the RPA on the volume (on r2SCAN's orbitals) run on rhombohedral CsAuZn₂ in R3m, rhombohedral finished: volume by the RPA = 28.83 Å³ per atom